TiMoCu in P4/nmm | PBEsol | DOS within ~0.2 eV of E_F 0.523 states/eV per atom | VRH shear modulus G 85.81 GPa | Hill Young's modulus E_H 223.4 GPa | elastic stiffness constant C11 306.9 GPa | elastic stiffness constant C12 145.6 GPa | elastic stiffness constant C13 119.5 GPa
SnCuAs2 in I-42d, No. 122 | LDA | DOS within ~0.2 eV of E_F 0.508 states/eV per atom
FeNb5 in P4/mmm, No. 123, +0.8% equibiaxial strain in (001) | PBEsol+SOC | DOS within ~0.2 eV of E_F 1.022 states/eV per atom | maximum local spin moment 1.256 μ_B | largest orbital moment magnitude on any atom 0.036 μ_B
Pd2CdZn6 in P-62m | rev-vdW-DF2 | DOS within ~0.2 eV of E_F 0.324 states/eV per atom
InCu2Ta in Fm-3m, No. 225, +3% equibiaxial strain in (110) | HSE06 | DOS within ~0.2 eV of E_F 0.372 states/eV per atom | average v_F 4.299 10⁵ m/s | E(ε) − E(0) 19.24 meV per atom | mean biaxial stress (tension positive) 6.232 GPa
Cu2IrAg in P4/mmm | optB88-vdW | DOS within ~0.2 eV of E_F 0.581 states/eV per atom
Sn2Ag in Pnnm, No. 58 | r2SCAN-L | DOS within ~0.2 eV of E_F 0.394 states/eV per atom
Rh2InSi in P4/mmm, No. 123 | optPBE-vdW | DOS within ~0.2 eV of E_F 0.360 states/eV per atom | average v_F 5.153 10⁵ m/s